{"formula": "α-cristobalite SiO2(101) with 4.9 single silanols per nm²", "case": "reaction O-MoOCl3* + H2O → O-MoCl3(OH)2* (addition across a double bond; following O-H* + MoOCl4 → O-MoOCl3* + HCl; the grafted Mo is bonded to one O of the surface), 1.63 nm² cell", "xc": "rev-vdW-DF2//r2SCAN+rVV10", "remark": "not checked against measurements; a higher saddle may lie on the way", "activation barrier from the adsorbed state [eV]": 1.53, "transition-state energy relative to the separated reactants [eV]": 0.69, "reverse reaction barrier [eV]": 0.54}
{"formula": "clean silicon (001) surface with a 2×1 reconstruction", "case": "reaction Ge2H6(g) → Ge2H5* + H* (dissociative adsorption) at neighbouring atoms of two dimers in one row (bare Si and bare Si), 2.36 nm² simulation cell", "xc": "RPBE//r2SCAN+rVV10", "remark": "r2SCAN+rVV10 missed its lab check on barriers", "activation barrier from the adsorbed state [eV]": 0.14, "transition-state energy relative to the separated reactants [eV]": 0.20, "reverse reaction barrier [eV]": 1.82, "ΔE‡_overall, largest rise from any state to a subsequent one [eV]": 0.20}